Formula, System, Method, Remark, Forward H/D kinetic isotope effect at 125 °C, Forward H/D kinetic isotope effect at 400 °C
a Si dangling bond (backed by three Si) near the interface of HfSiO4 on Si(001), "0.6 Å into the Si from interface 1, the upper (001) face of Si against HfSiO4, total charge 0, reaction: among the atoms of Si• + HCl, a step that breaks Cl-H and forms Si-H", r2SCAN + harmonic transition-state theory, one path at one site in one model; a more direct path may be much lower; only H's modes are counted; no tunnelling; not checked against measurements, 2.1, 1.7